First-principles data

Formula & Symmetry & Case & Method & Remark & Result \\
\hline
zinc-blende indium antimonide & F-43m & Er incorporated on the In sublattice, chemical potentials referenced to the elemental phases & HSE06 & an unsure finite-size correction; the guest's 4f shell is frozen; not checked against measurements & formation energy with Fermi level in mid gap -0.58 eV; most stable charge with Fermi level in mid gap 0.00 e; formation energy with Fermi level at valence band top (charge 0) -0.58 eV \\
ordered Mg$_{0.5}$Zn$_{0.5}$Se & P$\bar{4}$m2, No. 115 & Co substitutional on Zn (Co$_{Zn}$), ordered alloy, chemical potentials referenced to the elemental phases & r2SCAN+rVV10 with HSE06 band edges & not checked against measurements & formation energy with Fermi level in mid gap 1.20 eV; most stable charge with Fermi level in mid gap 0.00 e \\
rhombohedral Bi2Te3 & R-3m & P on Te's site, on the 6c site with 3 Bi + 2 Te neighbours at a mean 3.36 Å, with the pure elements as reservoirs & r2SCAN+rVV10 with HSE06 band edges & not checked against measurements & formation energy with Fermi level in mid gap 1.13 eV; most stable charge with Fermi level in mid gap -1 e \\
rock-salt PbSe & Fm-3m & Cl on Se's site, with the pure elements as reservoirs & r2SCAN+rVV10 with HSE06 band edges & not checked against measurements & formation energy with Fermi level in mid gap -0.91 eV; most stable charge with Fermi level in mid gap 1 e \\
1T-HfS$_2$ & P$\bar{3}$m1, No. 164 & Fe at an interstitial site (Fe$_{i}$), each chemical potential set to the energy per atom of the pure element & rev-vdW-DF2 with HSE06 band edges & a lower state may be missing; not checked against measurements & formation energy with Fermi level in mid gap 0.11 eV; most stable charge with Fermi level in mid gap 2 e \\
ordered AlSb$_{0.5}$As$_{0.5}$ & P$\bar{4}$m2, No. 115 & W substitutional on Al (W$_{Al}$), ordered alloy, chemical potentials referenced to the elemental phases & HSE06 & a hybrid suits this metal reservoir poorly; not checked against measurements & formation energy with Fermi level in mid gap 3.96 eV; most stable charge with Fermi level in mid gap 1 e; formation energy with Fermi level at valence band top (charge +1) 3.29 eV; formation energy with Fermi level at valence band top (charge 0) 4.05 eV \\
wurtzite BeO & P63mc & Gd on Be's site, with the pure elements as reservoirs & r2SCAN with HSE06 band edges & the guest's 4f shell is frozen; not checked against measurements & formation energy with Fermi level in mid gap 4.40 eV; most stable charge with Fermi level in mid gap 1 e \\
Si$_2$CN$_4$ & Aea2, No. 41 & P at an interstitial site (P$_{i}$), each chemical potential set to the energy per atom of the pure element & rev-vdW-DF2 with HSE06 band edges & a lower state may be missing; not checked against measurements & formation energy with Fermi level in mid gap 2.87 eV; most stable charge with Fermi level in mid gap -1 e \\